DFT results

When Cu₄TiS₄ (space group I-42m, No. 121) is calculated with DFT (r2SCAN), the electronic part of the relative permittivity at the r²SCAN level is 9.27.

When Li₂(BF₄)F (space group I4₁/amd, No. 141) is calculated with DFT (r2SCAN), the volume per atom is 9.9 A^3/atom.

We ran r2SCAN+rVV10 on BiSn₄AsTe₄ (space group R-3m, No. 166) and found that its calculated density is 6.87 g cm⁻³, its ΔE vs. competing phases is 22 meV per atom, its cohesive energy is 3.16 eV/atom and its D(EF) is 0.04 per eV per atom.

We ran DFT (r2SCAN) on La₂Fe₂Ge₂N (space group C2/m, No. 12) and found that its net magnetic moment μ is 0.00 μB per atom.

When PaUTe₈ (space group P4/mcc, No. 124) is calculated with DFT (r2SCAN), the volume per atom is 36.8 A^3/atom.

We ran an optimally tuned hybrid (PBE-based) on BeAlF5 (space group I-4) and found that its computed difference between the minimum direct gap and the fundamental gap with the optimally tuned hybrid functional is 0.08 eV, its SR exact-exchange weight from optimal tuning is 48.0 % and its spread Ω of the Wannier function used in the optimal tuning is 0.53 Å².

We ran DFT (r2SCAN) on YIn (space group P4/mmm, No. 123) and found that its modulus of rigidity is 27 GPa and its Young's modulus E is 70 GPa.

When germanium phosphide (space group I4mm, No. 107) is calculated with r2SCAN+D4, the calculated density is 4.86 g cm⁻³, the ΔE vs. competing phases is 111 meV per atom and the D(EF) is 0.25 per eV per atom. In the lab, GeP (tetragonal high-pressure phase (distorted NaCl), quenched, I4mm) shows a density of 4.9 g/cm³ (X-ray density).

When NaNiRuO4 (space group Pm) is calculated with r2SCAN+U, the maximum on-site magnetic moment is 1.54 μB, the magnetisation μ0M is 0.01 T and the absolute value of the spin polarization at EF is 40 %.

When LaAuSn (space group P-62m, No. 189) is calculated with DFT (r2SCAN), the bulk elastic modulus is 75 GPa.

When Cs₂PtI₄Cl₂ (space group I4/mmm, No. 139) is calculated with hybrid DFT (HSE06), the computed minimum direct energy gap is 1.37 eV.

When BaAgSF (space group P4/nmm, No. 129) is calculated with GW (G0W0 from HSE06), the computed band gap Eg is 3.08 eV.

When LiSr₂H₄ (space group I4/mmm, No. 139) is calculated with DFT (r2SCAN), the volume per atom is 14.0 A^3/atom.

We ran HSE06+D3 on Cu4I3Br (space group P-43m) and found that its E_f is -0.29 eV/atom.

We ran DFT (r2SCAN) on ZrSe₂S (space group Pnma, No. 62) and found that its volume per atom is 23.6 A^3/atom.

When Fe₃Ir (space group P6₃/mmc, No. 194) is calculated with DFT (PBE), the calculated density is 12.38 g cm⁻³, the ΔE vs. competing phases is 8 meV per atom, the cohesive energy is 5.56 eV/atom and the D(EF) is 0.98 per eV per atom.